First-principles data

## Hf5PtZn4(101) surface (space group P4/mmm, No. 123), t_film = 12.9 Å
DFT-HSE06 results
calculated VBM–CBM gap: 0.00 eV

## Zr2Mo3Ge4 (space group P21/c)
DFT-PBEsol results
lowest ω_opt(Γ) (< 0 if imaginary): 80.62 cm⁻¹

## MgAg2TiS4(100) surface (space group I-4, No. 82), t_film = 14.1 Å
DFT-r2SCAN results
surface energy γ: 0.54 J m⁻²

## Ca2ScAg3 (space group P4/mmm, No. 123), Cd incorporated on the Ag sublattice (Cd_Ag) (14-fold site), substitution level 1/12
DFT (LDA) results
remark: doubtful: it includes the strain energy of another functional's geometry
substitution energy E_sub: 0.02 eV

## AsSeCl (space group C2/m, No. 12), neutral Cl on the Se site (Cl_Se), 36-site supercell, all Δμ = 0 relative to the elemental phases
HSE06+D3(BJ) results
remark: doubtful: it includes the strain energy of another functional's geometry
energy of formation: 0.31 eV

## Ba3FeO4 (space group R-3c, No. 167)
MGGAC results
highest spin moment of any atom: 3.481 μ_B

## ScPdGa(10-10) surface (space group P-62m, No. 189), t_film = 18.9 Å
PET-OMat-S (machine-learned potential) results
surface energy γ: 1.49 J m⁻²

## YbCdGe (space group P31m, No. 157), Hg incorporated on the Cd sublattice (Hg_Cd), substitution level 1/9
DFT-HSE06 results
remark: doubtful
average DOS within approximately ±0.4 eV of the Fermi level: 0.114 states/eV per atom